Q: What does HSE06 give for a La3BiO3(010) slab in C2/m (top layer La3BiO3, then La3BiO3, from the bulk band edges)?
A: The ionization energy is 2.63 eV.

Task: estimate the r2SCAN+rVV10 result for the (110) surface of ZrCl4 in P2/c (ending in Cl over Cl, from the bulk band edges).
Answer: ionization energy 8.31 eV

Q: What does HSE06 give for a (10-11) slab of erniggliite (Tl2SnAs2S6) (top layer S, then Tl, from the bulk band edges)?
A: The ionization energy is 6.17 eV.

Q: What does HSE06 give for an Ag2CdSiTe4(101) slab in I-42m (top layer half a layer of Cd, then Te, from the bulk band edges)?
A: The ionization energy is 5.43 eV.

Q: What does r2SCAN give for a tetragonal yttrium orthotantalate(112) slab in I41/a (top layer O, then 2 O, from the bulk band edges)?
A: The ionization energy is 7.85 eV.

Task: estimate the r2SCAN result for a Mg2(BO3)F(110) slab in Pnma (top layer half a layer of O2F2, then Mg, from the bulk band edges).
Answer: ionization energy 6.17 eV

Q: What does r2SCAN give for the (101) surface of RbCuO in I4/mmm (ending in half a plane of Rb over O, from the bulk band edges)?
A: The ionization energy is 1.89 eV.

Task: estimate the r2SCAN+rVV10 result for a MgGa2SnAs4(001) slab in I-42m (top layer half a layer of Ga, then 2 As, from the bulk band edges).
Answer: ionization energy 5.09 eV

Task: estimate the HSE06 result for an AgHfF5(010) slab in Immm (top layer F, then AgHfF3, from the bulk band edges).
Answer: ionization energy 8.47 eV

Task: estimate the r2SCAN+U result for a FeVMoO7(100) slab in P-1 (top layer O, then O and Fe, from the bulk band edges).
Answer: ionization energy 8.03 eV

Task: estimate the HSE06 result for a Ba2TaMoO6(110) slab in Fm-3m (top layer 2 O, then Ba2TaMoO2, from the bulk band edges).
Answer: ionization energy 4.72 eV

Q: What does HSE06 give for a (100) slab of CrO2F2 (chromium difluoride dioxide) in P21/c (top layer O, then O and Cr, from the bulk band edges)?
A: The ionization energy is 9.98 eV.

Q: What does r2SCAN give for a Sr7CaPt2O12(11-20) slab in R32 (top layer 2 Sr, then 2 O, from the bulk band edges)?
A: The ionization energy is 3.42 eV.

Task: estimate the r2SCAN result for a (010) slab of AlVO4 (aluminium orthovanadate) in C2/m (top layer AlVO4, then AlVO4, from the bulk band edges).
Answer: ionization energy 7.58 eV

Task: estimate the r2SCAN+U result for a (001) slab of NiSO4 (nickelous sulfate) in Cmcm (top layer half a layer of Ni, then O, from the bulk band edges).
Answer: ionization energy 6.68 eV

Task: estimate the r2SCAN result for a MgRhF6(10-11) slab in R-3 (top layer half a layer of Mg, then F, from the bulk band edges).
Answer: ionization energy 8.09 eV

Task: estimate the r2SCAN result for the (100) surface of CaGa2O4 in Pna21 (ending in 3 O over CaO, from the bulk band edges).
Answer: ionization energy 6.73 eV

Q: What does r2SCAN give for an Ag2GaAlS4(102) slab in I-4 (top layer S, then Ag2GaAlS2, from the bulk band edges)?
A: The ionization energy is 6.25 eV.

Q: What does HSE06 give for a BaZnGeSe4(100) slab in Ama2 (top layer half a layer of Ba, then Se, from the bulk band edges)?
A: The ionization energy is 4.57 eV.

Q: What does HSE06 give for an ilmenite-type zinc metasilicate(10-11) slab in R-3 (top layer O, then Si, from the bulk band edges)?
A: The ionization energy is 9.40 eV.

Task: estimate the HSE06 result for a C6H8Ag2N4O6S(11-1) slab in P-1 (top layer H (out of HO2), then CNO, 2 H, 2 O (out of HO2) and AgH, from the bulk band edges).
Answer: ionization energy 6.82 eV

Q: What does HSE06 give for a SrRu2O6(10-12) slab in P63/mcm (top layer 2 O, then Ru, from the bulk band edges)?
A: The ionization energy is 7.11 eV.

Task: estimate the HSE06 result for the (101) surface of SrCaSn in Pnma (ending in SrSn over Sr, from the bulk band edges).
Answer: ionization energy 3.12 eV

Q: What does r2SCAN give for a niobium iron antimonide half-Heusler(110) slab (top layer NbFeSb, then NbFeSb, from the bulk band edges)?
A: The ionization energy is 4.27 eV.

Task: estimate the HSE06 result for a BaSrHf2O6(110) slab in I-42m (top layer O, then Hf2O2, from the bulk band edges).
Answer: ionization energy 6.47 eV

Task: estimate the r2SCAN result for the (11-1) surface of Cu2O(SO4) in C2/m (ending in half a plane of Cu over O, O, S and CuO2, from the bulk band edges).
Answer: ionization energy 6.86 eV

Q: What does HSE06 give for a Mg2VO4(001) slab in I41/amd (top layer half a layer of Mg2O4, then V and Mg2O4, from the bulk band edges)?
A: The ionization energy is 5.84 eV.

Q: What does r2SCAN give for an alpha-hafnium oxyphosphate(001) slab (top layer HfO3, then OP, from the bulk band edges)?
A: The ionization energy is 6.70 eV.

Q: What does r2SCAN+rVV10 give for a BaIn2P2(001) slab in P21/m (top layer Ba, then In, from the bulk band edges)?
A: The ionization energy is 3.53 eV.

Task: estimate the r2SCAN+rVV10 result for a ZnMnAl4Se8(110) slab in P-4 (top layer MnAlSe2 (out of ZnMnAl2Se4), then Al2Se4, from the bulk band edges).
Answer: ionization energy 6.69 eV

Task: estimate the HSE06 result for a (10-10) slab of CsNiCl3 (caesium nickel chloride) in P63/mmc (top layer Cs, then Cl, from the bulk band edges).
Answer: ionization energy 6.64 eV

Q: What does r2SCAN give for a MgHfN2(100) slab in I41/amd (top layer MgHfN2, then MgHfN2, from the bulk band edges)?
A: The ionization energy is 4.24 eV.